formula & symmetry & case & functional & remark & result & experimental value \\
\hline
MoTa$_{2}$W$_{2}$ & I4mm & - & HSE06 & - & DOS within ~0.2 eV of E$_{F}$ 0.462 states/eV per atom & - \\
PtRh$_{2}$V$_{3}$ & P4/mmm & - & GGA-PBEsol & - & DOS within ~0.2 eV of E$_{F}$ 1.039 states/eV per atom; arithmetic mean of the Voigt and Reuss shear moduli 124.3 GPa; E$_{VRH}$ 322.0 GPa; second-order elastic constant C$_{11}$ 499.9 GPa; second-order elastic constant C$_{12}$ 107.5 GPa; second-order elastic constant C$_{13}$ 179.9 GPa & - \\
AuLuSi & P6$_{3}$/mmc & cell parameters taken from LaAuSi & WC & - & DOS within ~0.2 eV of E$_{F}$ 0.456 states/eV per atom & - \\
1T-PdSe2 & P-3m1 & +2% uniaxial strain along [0001] & SCAN & - & DOS within ~0.2 eV of E$_{F}$ 0.354 states/eV per atom; mean Fermi velocity ⟨v$_{F}$⟩ 4.737 10⁵ m/s & - \\
Cu$_{8}$Ga & I4/mmm & - & HSE06 & - & DOS within ~0.2 eV of E$_{F}$ 0.242 states/eV per atom & - \\
Zr2CSi & Pmn21 & - & GGA-PBEsol & - & DOS within ~0.2 eV of E$_{F}$ 0.333 states/eV per atom & - \\
tantalum digermanide & P6$_{2}$22 & +2.25% shear, axes [0001] and [1-100] & PBEsol+SOC & - & DOS within ~0.2 eV of E$_{F}$ 0.369 states/eV per atom & - \\
CHfSbZr & P6$_{3}$mc & - & r²SCAN+rVV10 & - & DOS within ~0.2 eV of E$_{F}$ 0.465 states/eV per atom & - \\
InP & P63/mmc & at 2 GPa & r²SCAN & - & DOS within ~0.2 eV of E$_{F}$ 0.306 states/eV per atom; mean Fermi velocity ⟨v$_{F}$⟩ 6.078 10⁵ m/s & - \\
AlGaSc & P-6m2 & - & GGA-PBEsol & - & DOS within ~0.2 eV of E$_{F}$ 0.377 states/eV per atom; mean Fermi velocity ⟨v$_{F}$⟩ 5.518 10⁵ m/s; arithmetic mean of the Voigt and Reuss shear moduli 67.10 GPa; E$_{VRH}$ 161.6 GPa; second-order elastic constant C$_{11}$ 184.6 GPa; second-order elastic constant C$_{12}$ 51.69 GPa & - \\
Ge$_{2}$MgPtSr & I-4m2 & (001) in-plane biaxial strain of +2.25% & LDA & - & DOS within ~0.2 eV of E$_{F}$ 0.374 states/eV per atom & - \\
PPdSr & I4$_{1}$md & -1.5% uniaxial deformation along [100], cell otherwise fixed & MS2 & - & DOS within ~0.2 eV of E$_{F}$ 0.411 states/eV per atom; strain-induced change in total energy 2.091 meV atom⁻¹; uniaxial stress (tension positive) -1.847 GPa & - \\
Pb$_{4}$SrY & I-4m2 & - & optB88-vdW & doubtful: it relaxed to a cell whose proportions differ from the given one's by over 8% & DOS within ~0.2 eV of E$_{F}$ 0.648 states/eV per atom & - \\
RuNi2Ga3 & P4/mmm & - & MVS & - & DOS within ~0.2 eV of E$_{F}$ 0.365 states/eV per atom & - \\
CdPPd$_{5}$ & P4/mmm & - & HSE06 & - & DOS within ~0.2 eV of E$_{F}$ 0.247 states/eV per atom & - \\
CrFe$_{4}$Ni & F-43m & - & GGA-PBEsol & doubtful & DOS within ~0.2 eV of E$_{F}$ 0.821 states/eV per atom; spin polarization P close to the Fermi level -21.24 %; arithmetic mean of the Voigt and Reuss shear moduli 121.1 GPa; E$_{VRH}$ 300.3 GPa; second-order elastic constant C$_{11}$ 325.8 GPa; second-order elastic constant C$_{12}$ 125.1 GPa & - \\
platinum & Fm-3m & (111) in-plane biaxial strain of +0.75% & r²SCAN+SOC & - & DOS within ~0.2 eV of E$_{F}$ 1.586 states/eV per atom; mean Fermi velocity ⟨v$_{F}$⟩ 4.076 10⁵ m/s; direction-averaged Drude plasma frequency 7.510 eV; intraband plasma frequency ω$_{p}$ (E ∥ ab) 7.386 eV; Drude plasma frequency for light polarized along c 7.752 eV; ρ$_{0λ}$ averaged over transport directions 4.425 10⁻¹⁶ Ω m² & unstrained Pt (Fm-3m): plasma energy 5.1 eV, plasma energy 6.6 eV (300 K, infrared Drude fit); unstrained Pt (fcc, Fm-3m): plasma energy 5.15 eV (optical) \\
Ti4Zr & I4/m & - & BEEF-vdW & - & DOS within ~0.2 eV of E$_{F}$ 1.548 states/eV per atom & - \\
Cu$_{4}$ErZn & F-43m & cell parameters taken from ScCu$_{4}$Zn & r²SCAN & - & DOS within ~0.2 eV of E$_{F}$ 0.530 states/eV per atom; spin polarization P close to the Fermi level -17.53 %; highest spin magnetic moment among all atomic sites 2.838 μ_B & - \\
LaRuIrP2 & I-4m2 & - & GGA-PBEsol & - & DOS within ~0.2 eV of E$_{F}$ 0.421 states/eV per atom; arithmetic mean of the Voigt and Reuss shear moduli 54.56 GPa; E$_{VRH}$ 143.9 GPa; second-order elastic constant C$_{11}$ 301.8 GPa; second-order elastic constant C$_{12}$ 130.4 GPa; second-order elastic constant C$_{13}$ 80.64 GPa & - \\
Pt$_{2}$YZn$_{3}$ & Imm2 & cell parameters taken from YPt$_{2}$Au$_{3}$ & HSE06 & - & DOS within ~0.2 eV of E$_{F}$ 0.311 states/eV per atom & - \\
CdPb$_{2}$SnTe$_{4}$ & P4mm & -2.4% equibiaxial strain in (110), other strain components zero & GGA-PBEsol & - & DOS within ~0.2 eV of E$_{F}$ 0.133 states/eV per atom; strain-induced change in total energy 16.04 meV atom⁻¹; direction-averaged in-plane stress σ$_{ip}$ (positive for tension) -3.665 GPa & - \\
HfRu2Ge & Fm-3m & - & r²SCAN+SOC & - & DOS within ~0.2 eV of E$_{F}$ 0.082 states/eV per atom & - \\
V3Al & P4/mmm & -2.4% biaxial strain in the (100) plane & AM05 & - & DOS within ~0.2 eV of E$_{F}$ 0.782 states/eV per atom; mean Fermi velocity ⟨v$_{F}$⟩ 2.648 10⁵ m/s; strain-induced change in total energy 13.72 meV atom⁻¹; direction-averaged in-plane stress σ$_{ip}$ (positive for tension) -6.667 GPa & - \\
PtS$_{2}$SnTe$_{2}$ & P3m1 & (0001) in-plane biaxial strain of +2% & optB88-vdW & - & DOS within ~0.2 eV of E$_{F}$ 0.337 states/eV per atom & - \\
N$_{2}$Ta$_{3}$Ti & P3m1 & - & AM05 & - & DOS within ~0.2 eV of E$_{F}$ 0.410 states/eV per atom & - \\
InLi$_{2}$Pt & P4/mmm & cell parameters taken from PtAu$_{2}$In & GGA-PBEsol & - & DOS within ~0.2 eV of E$_{F}$ 0.348 states/eV per atom; mean Fermi velocity ⟨v$_{F}$⟩ 8.023 10⁵ m/s; direction-averaged Drude plasma frequency 6.511 eV; intraband plasma frequency ω$_{p}$ (E ∥ ab) 6.894 eV; Drude plasma frequency for light polarized along c 5.666 eV; ρ$_{0λ}$ averaged over transport directions 11.07 10⁻¹⁶ Ω m² & - \\
GeNi$_{2}$PY & I4mm & - & rSCAN & - & DOS within ~0.2 eV of E$_{F}$ 0.428 states/eV per atom & - \\
Au2AgAl & P4/mmm & on the lattice of Au2AgZn & GGA-PBEsol & - & DOS within ~0.2 eV of E$_{F}$ 0.247 states/eV per atom; mean Fermi velocity ⟨v$_{F}$⟩ 10.52 10⁵ m/s; direction-averaged Drude plasma frequency 7.860 eV; intraband plasma frequency ω$_{p}$ (E ∥ ab) 7.904 eV; Drude plasma frequency for light polarized along c 7.770 eV; ρ$_{0λ}$ averaged over transport directions 10.04 10⁻¹⁶ Ω m² & - \\
NbS$_{3}$TeV & P3m1 & - & AM05+SOC & - & DOS within ~0.2 eV of E$_{F}$ 0.653 states/eV per atom; highest spin magnetic moment among all atomic sites 0.748 μ_B; magnitude of the largest atomic orbital magnetic moment 0.009 μ_B & - \\
NdCuSi & P63/mmc & - & r²SCAN & - & DOS within ~0.2 eV of E$_{F}$ 0.409 states/eV per atom; spin polarization P close to the Fermi level 67.76 %; highest spin magnetic moment among all atomic sites 3.092 μ_B & - \\
CoO$_{2}$Pt & R-3m & +3% equibiaxial strain in (10-10), other strain components zero & r²SCAN+SOC & doubtful: the average over energy may be far from the value at the Fermi level itself, and can even change the other way & DOS within ~0.2 eV of E$_{F}$ 0.161 states/eV per atom & - \\